{"compound": "Ta2Si", "space_group": "I4/mcm", "system": "unsupported (101) film with a thickness of 1.17 nm, made, atomic layers: 18, termination: Ta on Si (both surfaces), as-cut outer layer spacing: 0.34 Å, temperature: 300 K, current direction: [1-1-1], projection: atomic spheres", "method": "r2SCAN", "share of the ballistic conductance (layer 1 from the top, Ta) [%]": 12.4, "share of the ballistic conductance (layer 2 from the top, Si) [%]": 1.3, "share of the ballistic conductance (layer 3 from the top, Ta) [%]": 9.1, "share of the ballistic conductance (layer 4 from the top, Ta) [%]": 5.7, "share of the ballistic conductance (layer 5 from the top, Si) [%]": 0.4, "share of the ballistic conductance (layer 6 from the top, Ta) [%]": 7.3}
{"compound": "TiSi2", "space_group": "Fddd", "system": "free-standing 0.87 nm thick (111) film, with a the shortest axis and c the longest, 14 atomic layers, both faces Si-terminated and cut 0.28 Å above the next Si layer, with 4.4 O atoms/nm² adsorbed in an ordered layer on the top face, 300 K, current along [1-10], by projection on atomic spheres", "method": "r2SCAN", "remark": "partly reconstructed from the ideal cut", "share of the ballistic conductance (layer 12 from the top, Si) [%]": 3.2, "share of the ballistic conductance (layer 13 from the top, Si) [%]": 4.3, "share of the ballistic conductance (layer 14 from the top, Si) [%]": 3.3}